compound	symmetry	case	method	remark	result	measured
tetragonal barium oxide	P4/nmm, no. 129	-	GLLB-SC	doubtful	reciprocal of the direction-averaged inverse hole effective mass 1.959 m_e	-
tetragonal HfNi2Si2	I4/mmm, no. 139	ε_biax = -0.8% in the (001) plane	PET-OMat-S (machine-learned potential)	-	strain-induced change in total energy 0.933 meV atom⁻¹; ⟨σ∥⟩ (tension positive) -1.419 GPa	-
monoclinic CoHg3O4	Cm, no. 8	-	DFT-PBEsol	-	formation energy per atom -0.38 eV/atom	-
In6As5N	P31m	-2.4% biaxial strain in the (0001) plane	PET-OMat-S+D3(BJ) (machine-learned potential)	-	mean atomic volume 25.0 A^3/atom	-
WSSe	-	ultrathin sheet	RPBE	-	CBM effective mass 0.41 m_e	-
CsCl-type TlBr	Pm-3m	-	DFT-PBE	-	cell length a 4.045 angstrom; ρ 7.133 g/cm^3; average nearest-neighbor distance 3.503 angstrom	a = 3.986 Å (CsCl type, powder, 301 K, X-ray diffraction), density = 7.4529 g/cm³ (cubic, single crystal, 298 K)
monoclinic SnPI	Cm, no. 8	[010]–[001] shear strain: +2.25%	DFT (LDA)	-	reciprocal of the direction-averaged inverse hole effective mass 0.613 m_e	-
Sr3VO4	Pm-3m	-	vdW-DF-C09	-	maximum spin magnetic moment on a single atom 2.672 μB	-
rhombohedral In3GaO6	R3, no. 146	ε_biax = -1% in the (0001) plane	DFT-PBEsol	-	CBM effective mass 0.17 m_e	-
trigonal Au3Ag2Cu2In2	P3m1, no. 156	-	DFT-PBEsol	-	cell length a 4.523 angstrom; c-axis lattice parameter 8.436 angstrom; ρ 12.92 g/cm^3; average nearest-neighbor distance 2.701 angstrom	-
Cd5ZnS5Se	P3m1	-	PET-OMAD-S (machine-learned potential)	-	elastic stiffness c44 15.19 GPa; νH 0.368; longitudinal sound velocity vl (polycrystalline) 4.099 km s⁻¹; aggregate shear-wave velocity VS 1.876 km s⁻¹; Debye characteristic temperature from elastic data 217.2 K	-
trigonal MnNbAs2	P-3m1, no. 164	under biaxial strain of +2% in the (0001) plane, other dimensions fixed	DFT (LDA)	-	net magnetic moment μ 0.57 μB per atom	-
tetragonal lithium hexafluoroplatinate(IV)	P42/mnm, no. 136	-	DFT-PBEsol	doubtful	CBM effective mass 2.16 m_e	-
wurtzite ZnO	P63mc	+0.5% uniaxial strain along [11-20]	Tersoff (force field)	-	strain-induced change in total energy 0.106 meV atom⁻¹; uniaxial stress (tension positive) 0.532 GPa	-
Pb2HfTiO6	Fm-3m	-	DFT-HSE06	-	calculated minimum vertical band gap 3.965 eV	-
Tl2InCl3	Cmmm	on the lattice of Tl2InBr3	HSE06@PBE	-	calculated band gap Eg 2.43 eV	-